Computed values

crystal & space group & case & method & remark & result \\
\hline
CdTe & - & Ta_Cd, net spin 1 μB at charge +2 and 2 μB at charge +1 & r2SCAN & this method missed its lab check & transition level above valence band (+2/+1) 0.30 eV; transition level below conduction band (+2/+1) 0.88 eV \\
gaseous Pt(CH3CH2O)F5 & - & - & PBE0-D3(BJ)//ωB97X-D3(BJ) & the singlet is spin-contaminated, so the true gap may be twice this; strong spin-orbit coupling is left out & energy of the singlet relative to the triplet 4.3 kJ/mol \\
cubic RuTi & Pm-3m & vacancy-mediated migration of Au, on Ti's site, paired with a vacancy of Ti & PBEsol on r²SCAN geometries & not checked against measurements; an upper bound; activation energies built on it missed their lab check & migration barrier (in all three dimensions) 2.65 eV; top of the highest hop in which the guest moves (above the lowest guest-vacancy pair) 2.65 eV \\
GaAs & - & O_As-Hᵢ associate, net spin 0 μB at charge +2 and 1 μB at charge +1 & HSE06 + one-dimensional multiphonon theory & one charge is never the lowest (negative U); one vibration describes it poorly; such values missed their lab check badly, and real capture can be far faster & direct multiphonon capture cross-section at 300 K (hole capture at charge +1) 1.9e-15 cm²; direct multiphonon capture cross-section at 150 K (hole capture at charge +1) 1.5e-15 cm²; direct multiphonon capture cross-section at 450 K (hole capture at charge +1) 1.8e-15 cm²; direct multiphonon capture coefficient at 300 K (hole capture at charge +1) 2.8e-08 cm³/s; activation energy of the capture cross-section near 300 K (hole capture at charge +1) 0.00 eV \\
antiferrodistortive SrTiO₃ & - & Ru_Ti, charge 0, spin 1, about C1 symmetry, nucleus: O with 1 Ru at 1.94 Å, 1 Ti at 1.99 Å and 2 Sr at 2.68 to 2.69 Å, 1.94 Å from the atom with the most spin & r²SCAN on HSE06 geometries & some of the distortion may be the host's own & quadrupole coupling eQVzz/h of ¹⁷O -3.14 MHz; net spin on the atom (in its Voronoi cell) 0.154 electrons \\
TiAl & P4/mmm & L10 structure, in tension along [110], other stresses relaxed & r2SCAN & past the first instability in r2SCAN & strain energy (at 16.2% tensile strain) 120.6 meV/atom; strain energy (at 17.5% tensile strain) 131.4 meV/atom \\
protolytic cleavage of a ligand from RuF₅ by HN(CH₃)₂ yielding Ru(N(CH₃)₂)F₄ and HF in the gas phase & - & - & PW6B95-D3(BJ)//ωB97X-D3(BJ) & the same calculation in ωB97M-V missed its lab check on activation energies & activation enthalpy at 298 K (from separated reactants, quartet path) -105.2 kJ/mol \\
F on O's site in amorphous Ga2O3 & - & mean over sites & HSE06 + transition-state theory with r²SCAN prefactors & a learned potential made the glass; not checked against measurements; a lower hop is often missed; one hop doesn't show how mobile it is & log10 of the lowest-barrier hop's rate per second (charge +1, F moves to another place, at 100 °C) -6.1; log10 of the lowest-barrier hop's rate per second (charge +1, F moves to another place, at 250 °C) -0.8; log10 of the lowest-barrier hop's rate per second (charge +1, F moves to another place, at 400 °C) 2.2 \\
shorted capacitor of polar (Pca21) Hf0.5Zr0.5O2 (001) on Ti-ended TiN(111) and under Pd(111) & - & 8 cation planes thick, ordered alloy, rock-salt TiN and fcc Pd strained to fit the film, abrupt single-domain model, polarization counted from cubic fluorite, at the bottom electrode & RPBE on r²SCAN+rVV10 geometries & the same calculation in r2SCAN+rVV10 missed its lab check; the top electrode is strained by up to 5.4%; includes any change in the interface's bonding & change in the electron barrier on polarization switching (pointing away from the electrode minus toward it) 0.72 eV \\
polar orthorhombic HfO₂ & Pca2₁ & C_O-Y_Hf associate, charge 0, spin 1/2, on the O site with 4 Hf at a mean 2.18 Å, about C1 symmetry, nucleus: O with 3 Hf at 2.04 to 2.14 Å, 2.68 Å from the atom with the most spin & HSE06 & the electron may be partly the host's own & isotropic ¹⁷O hyperfine coupling a -12.3 MHz; axial ¹⁷O hyperfine coupling b (A∥ = a + 2b) -5.50 MHz; quadrupole coupling eQVzz/h of ¹⁷O 1.65 MHz; field-gradient asymmetry η 0.29; net spin on the atom (in its Voronoi cell) 0.037 electrons; net s spin on the atom (in its PAW sphere) 0.002 electrons \\
hydrolytic cleavage of the tungsten–oxygen bond of the WO₃ model compound WO₂(OH)-OWO₂OH by H2O in an aqueous medium & - & 1 further explicit water, in pure water, hydrolysis & LC-ωPBE-D3(BJ)/SMD//B3LYP-D4 & this method missed its lab check; the change with temperature is unreliable; the metal has fewer neighbors than in many solids, so may react far more easily than its film; the metal may hold too few waters; ωB97M-V's barriers on metals are below measured ones; forms with a further bridge, which can be much lower, were left out & log10 of the Eyring rate per bond in s⁻¹ (80 °C, in pure water) 7.2; log10 of the Eyring rate per bond in s⁻¹ (160 °C, in pure water) 8.0 \\
amorphous oxide with a metal composition of In:Ga:Zn = 4:1:1 & - & O atom (bonded to 1 In and 2 Zn; 3.06 Å from the defect) at interstitial H (charge -1; as H on metal; nearest metals Ga at 1.6 Å, Zn at 1.8 Å, In at 2.5 Å, Zn at 2.7 Å and Ga at 3.1 Å) & LAK on r²SCAN geometries & such values missed their lab check; a learned potential made the glass; usually not the lowest form at this charge; includes a lasting rearrangement of the glass & quadrupole coupling C_Q of ¹⁷O 4.57 MHz \\
amorphous oxide with a metal composition of In:Ga:Zn = 3:1:1 & - & O atom (bonded to 3 In and 1 Ga; 2.61 Å from the defect) at interstitial H (charge -1; as a hydroxyl; nearest metals Zn at 2.3 Å, In at 2.4 Å, In at 2.5 Å, In at 3.0 Å and In at 3.2 Å) & HSE06 on r²SCAN geometries & such values missed their lab check; a learned potential made the glass; it may ionize in a larger cell; metals trap two of the electrons, and in HSE06 such forms are almost never as stable as charge +1 & quadrupole coupling C_Q of ¹⁷O 3.64 MHz \\
bare Au(111) following chlorine adsorption, 10.3 × 10¹⁴ cm⁻² Cl added & - & reaction HCl(g) → Cl(surface) + 1/2 H2(g), 0.87 nm² cell & r²SCAN+rVV10 & this method missed its lab check; a rebuilt layer, which a real surface needn't reach & mean reaction energy (from zero up to this coverage) -0.04 eV \\
trigonal V₂N & P-31m & vacancy-mediated migration of Cr, on V's site, paired with a vacancy of V & PBEsol on r²SCAN geometries & not checked against measurements & solute-vacancy binding energy (positive if they attract) 0.15 eV \\
freestanding (-111)-oriented monoclinic Hf₀.₅Zr₀.₅O₂ (P21/c) thin film with a thickness of 6 cation layers & - & Hf and Zr in alternate planes, with 2 H2O taken up on each face, doped with 2 La for Hf and 1 O vacancy per 44 Å² cell, dopants in the outermost cation layer at the face with the higher vacuum level before doping & r²SCAN on r²SCAN+rVV10 geometries & the same calculation in r2SCAN+rVV10 missed its lab check; includes a lasting rearrangement of the host & segregation energy from the film's middle (negative if favorable) -1.154 eV per La \\